## hydroxyl-covered (0001) face of alpha-Al2O3 bearing 15.3 bridged OH groups per square nanometre, Si atom (in SiH; bonded to H, and to 3 O of the surface) of the adsorbed product of the step O-H* + (O)2SiHCl* → (O)3SiH* + HCl (earlier: SiHCl3 binds at O-H and loses Cl as HCl, then the grafted group loses Cl as HCl to another O-H), adsorption density 0.73 nm⁻²
PBEsol ΔSCF on r²SCAN+rVV10 geometries results
remark: not checked against measurements; the product may have lower forms
Si 2p3/2 CLS (ref. Si bonded to H and 3 Cl in SiHCl3 gas): -3.79 eV